{"formula": "Ag3Ga2Mg2", "sg": "C2/m", "xc": "r²SCAN", "CIELAB lightness": 83, "CIE a*": 0.00, "CIE b*": -4, "C*": 4}
{"formula": "CoNa4O8Tl3", "sg": "R-3m", "xc": "r²SCAN shifted to the HSE06 gap", "refractive index at 589 nm (E ⊥ c)": 2.38, "refractive index for 589 nm light polarised parallel to the c-axis": 2.10}
{"formula": "Cu9V4O18Cl2", "sg": "P-1", "xc": "r²SCAN", "bulk modulus [GPa]": 60}
{"formula": "InNiO6Te", "sg": "P4_2nm", "xc": "r²SCAN+U", "formation energy [eV/atom]": -1.29}